DFT results

When a calcium-on-zirconium substitution in baddeleyite (zirconium(IV) oxide) (charge -1, spin 1/2, about C1 symmetry, nucleus: Zr with 7 O at 2.04 to 2.24 Å, 2.12 Å from the atom with the most spin) is calculated with HSE06 (remark: this charge is never the stable one; the isotropic part is numerically unsure by about 3 MHz; the isotropic part lacks core polarization), the smallest-magnitude principal value of the ⁹¹Zr hyperfine tensor is 11.2 MHz, the ⁹¹Zr hyperfine interaction tensor eigenvalue of second-largest magnitude is 12.0 MHz and the zirconium-91 principal hyperfine coupling (largest in magnitude) is 13.4 MHz.